Formula; Symmetry; System; Functional; Remark; Result
GaAs; F-43m; in tension along [110], other stresses relaxed; r2SCAN; -; "stored elastic energy at 30% elongation 390.6 meV/atom; stored elastic energy at 32.5% elongation 429.2 meV/atom"
Rh; Fm-3m, cubic; pure shear stress on the (111) plane in the [-1-12] direction; r2SCAN; -; "strain energy at 21% shear strain 238.3 meV/atom; strain energy at 24.5% shear strain 299.7 meV/atom"
Al; Fm-3m, cubic; pure shear stress on the (110) plane in the [1-10] direction; r2SCAN; past the first instability in r2SCAN; "strain energy at 20% shear strain 70.0 meV/atom; strain energy at 21% shear strain 76.4 meV/atom; strain energy at 21.9% shear strain 81.9 meV/atom; strain energy at 22.8% shear strain 87.2 meV/atom; strain energy at 24.5% shear strain 96.8 meV/atom"
Si; Fd-3m, cubic; ordered alloy with As on 1 of 8 Si sites, P-43m Si7As cell, zero net charge, (111)[11-2] shear deformation with all other strains free to relax; r2SCAN; -; "strain energy at 21% shear strain 56.6 meV/atom; strain energy at 24.5% shear strain 77.9 meV/atom; strain energy at 28% shear strain 103.7 meV/atom; strain energy at 31.5% shear strain 133.8 meV/atom; strain energy at 35% shear strain 167.4 meV/atom; strain energy at 38.5% shear strain 202.8 meV/atom"
Ta; Im-3m; in hydrostatic tension; r2SCAN; past the first instability in r2SCAN; "strain energy at 20% mean linear strain 2467.2 meV/atom; strain energy at 22% mean linear strain 2839.0 meV/atom"
AlN; P63mc; ordered alloy with B on 1 of 8 Al sites, wurtzite structure, neutral Al7BN8 cell of symmetry P3m1, in shear on (10-10) along [-12-10], other stresses relaxed; r2SCAN; -; strain energy at 12.6% shear strain 63.5 meV/atom
Ge; Fd-3m, cubic; pure shear stress on the (110) plane in the [1-10] direction; r2SCAN; -; "strain energy at 21% shear strain 116.9 meV/atom; strain energy at 24.5% shear strain 153.0 meV/atom; strain energy at 28% shear strain 190.7 meV/atom; strain energy at 31.5% shear strain 229.8 meV/atom; strain energy at 35% shear strain 269.3 meV/atom; strain energy at 38.5% shear strain 308.6 meV/atom"
N4Si3; P63/m, hexagonal; β-Si3N4 prototype, compression ∥ [2-1-10], all other σij = 0; r2SCAN; "the structure may change to another form before the highest stress; past the peak, where the crystal may have given way"; elastic strain energy per atom under a compressive strain of 26% 559.9 meV/atom
Ga2O3; C2/m, monoclinic; isostructural with β-Ga2O3, b < c < a setting, β = 104°, uniaxial deformation normal to (100) without Poisson relaxation; r2SCAN; past the first instability in r2SCAN; "stored elastic energy at 9% elongation 51.0 meV/atom; stored elastic energy at 9.8% elongation 58.1 meV/atom; stored elastic energy at 10.5% elongation 65.0 meV/atom; stored elastic energy at 12% elongation 76.8 meV/atom"
Al2O3; R-3c, rhombohedral; corundum phase, (11-20) biaxial tension, equal in-plane strains, relaxed along the plane normal; r2SCAN; -; "E_strain at 0.8% biaxial strain 1.8 meV/atom; E_strain at 2% biaxial strain 11.0 meV/atom; E_strain at 4% biaxial strain 41.9 meV/atom; E_strain at 6% biaxial strain 89.3 meV/atom; E_strain at 8% biaxial strain 149.6 meV/atom"
LiO3Ta; R3c, rhombohedral; structure type LiNbO3, shear plane (11-20), shear direction [1-100], other σij = 0; r2SCAN; -; "strain energy at 1.4% shear strain 0.6 meV/atom; strain energy at 3.5% shear strain 3.8 meV/atom; strain energy at 7% shear strain 15.0 meV/atom; strain energy at 10.5% shear strain 32.9 meV/atom; strain energy at 14% shear strain 56.3 meV/atom"
GaN; P63mc, hexagonal; B4 structure, equitriaxial tension; r2SCAN; -; "strain energy at 0.8% mean linear strain 3.7 meV/atom; strain energy at 2% mean linear strain 22.9 meV/atom; strain energy at 4% mean linear strain 87.3 meV/atom; strain energy at 6% mean linear strain 184.5 meV/atom; strain energy at 8% mean linear strain 308.3 meV/atom; strain energy at 10% mean linear strain 452.7 meV/atom"
CoSi2; Fm-3m, cubic; fluorite structure, equibiaxial tensile strain in the (110) plane, relaxed along the plane normal; r2SCAN; past the first instability in r2SCAN; "E_strain at 6% biaxial strain 66.3 meV/atom; E_strain at 8% biaxial strain 105.0 meV/atom; E_strain at 10% biaxial strain 151.4 meV/atom; E_strain at 12% biaxial strain 208.7 meV/atom; E_strain at 13.5% biaxial strain 258.2 meV/atom; E_strain at 13.8% biaxial strain 266.8 meV/atom"
HfO2; P21/c, monoclinic; baddeleyite structure, a < b < c, β = 100°, (011)[100] shear, all other stress components relaxed; r2SCAN; -; "strain energy at 1.4% shear strain 0.8 meV/atom; strain energy at 3.5% shear strain 4.9 meV/atom; strain energy at 7% shear strain 19.0 meV/atom; strain energy at 8.8% shear strain 29.3 meV/atom; strain energy at 10.5% shear strain 41.6 meV/atom; strain energy at 11.4% shear strain 48.2 meV/atom"
CSi; P63mc, hexagonal; 4H, (11-20)[0001] shear, all other stress components relaxed; r2SCAN; -; "strain energy at 21% shear strain 235.2 meV/atom; strain energy at 24.5% shear strain 314.6 meV/atom; strain energy at 28% shear strain 402.5 meV/atom; strain energy at 31.5% shear strain 497.7 meV/atom"
GaP; F-43m; in tension along [111], other stresses relaxed; r2SCAN; -; "stored elastic energy at 1% elongation 1.1 meV/atom; stored elastic energy at 2.5% elongation 6.6 meV/atom; stored elastic energy at 5% elongation 25.6 meV/atom; stored elastic energy at 7.5% elongation 55.6 meV/atom; stored elastic energy at 10% elongation 94.4 meV/atom; stored elastic energy at 12.5% elongation 140.0 meV/atom"